Computed values

a single Sn adatom at an A step (with a square microfacet) of Zn(0001) by RPBE (remark: the same calculation in r2SCAN+rVV10 missed its lab check on metal adatoms) → adsorption energy at the step's foot, from the free atom (negative if bound) -2.907 eV